First-principles data

vacuum-separated HfO2 (101) slab containing 6 cation planes and constructed from the tetragonal structure (space group P42/nmc), indexed with a = 3.6 Å, b = 3.6 Å, c = 5.2 Å, no adsorbates, Lu-doped in the first cation layer, 2 Lu on Hf sites and 1 O vacancy per 45 Å² cell / r²SCAN+rVV10 (remark: this method missed its lab check; the doped film is only metastable; includes the doped film's leaving its phase with the dopants in the middle) / segregation energy from the film's middle (negative if favorable) -0.098 eV per Lu